Computed values

At the HSE06 hybrid DFT level, EuAg4Sn (space group F-43m) shows a magnetic moment per atom of 1.2 μB/atom.